DFT results

| Compound | Case | Theory | Result |
|---|---|---|---|
| bare Cu(111) | phenylphosphonic acid adsorbed, 0.88 nm² cell | r2SCAN+rVV10 | adsorption-induced dipole moment per cell, positive if its positive end points away from the surface 0.52 e Å; ΔWF upon adsorption -1.07 eV; ZPVE contribution to the adsorption energy -0.02 eV; molar entropy of adsorption (harmonic) at 250 °C and 1 bar -190 J/(mol K) |
| gas-phase reaction C6H5NH2 + Si(OCH3)(OSiH3)3 → CH3OH + Si(OSiH3)3(NHC6H5) | second reactant: a molecular model of a methoxy group; surface modeled: silica | ωB97X-D3(BJ) | new H–O bond length in the first product 0.96 Å; Mayer bond order between the newly bonded H and O atoms in the first product 0.98; length of the new silicon–nitrogen bond in the second reaction product 1.71 Å; Mayer bond order of the new Si-N bond in the second product 1.18; Hirshfeld charge of the reaction-site Si atom in the second product 0.59 e |